Calculated properties

* aqueous cleavage of the Si-O bond of Si(OH)-O at a corner of the cube Si8O12, whose other corners bear H (a cluster model of SiO2) by F⁻, 3 extra explicit H2O, [etchant] = 1 M, associative pathway: ωB97M-V/C-PCM//B3LYP-D4 (remark: this method missed its lab check; B3LYP-D4 and ωB97M-V disagree, so the saddle may be misplaced) Gibbs energy barrier at 25 °C (largest rise from the reactants or any minimum reached first) 122.5 kJ/mol, log10 of the Eyring rate per bond in s⁻¹ (25 °C, 1 mol/L of etchant) -8.7
* germanium Ge-Ge bond oxidation (aqueous, oxidizer H2O2, cluster model GeH2(GeH3)-GeH3), one-step oxidation, [etchant] = 1 M, 3 extra explicit H2O: ωB97M-V/C-PCM//B3LYP-D4 (remark: this method missed its lab check; B3LYP-D4 and ωB97M-V disagree, so the saddle may be misplaced; probably too high, as this functional overestimates saddles with a long O-O bond; ωB97M-V's barriers for Ge and SiGe are far above those from measured etch rates) Gibbs energy barrier at 25 °C (largest rise from the reactants or any minimum reached first) 179.6 kJ/mol, log10 of the Eyring rate per bond in s⁻¹ (25 °C, 1 mol/L of etchant) -18.7